At the HSE06 level, CaAl2ThO6 (Pmn21) shows a heat of formation of -3.38 eV atom⁻¹.
According to r²SCAN, BaPtSb (P63/mmc) has a heat of formation of -1.09 eV atom⁻¹.
According to r²SCAN, TlWF7 (R3) has a heat of formation of -2.70 eV atom⁻¹.
At the HSE06 level, LiLaS2 (Pmmn) shows a heat of formation of -2.07 eV atom⁻¹.
At the r²SCAN level, LiFeS2 (P1) shows a heat of formation of -0.92 eV atom⁻¹.
At the r²SCAN+rVV10 level, RbRh2Te2 (I4/mmm) shows a heat of formation of -0.52 eV atom⁻¹.
According to r²SCAN, FeNi2Zn (I4/mmm) has a heat of formation of -0.17 eV atom⁻¹.
At the r²SCAN+rVV10 level, Ti3Cd2 (I4/mmm) shows a heat of formation of -0.05 eV atom⁻¹.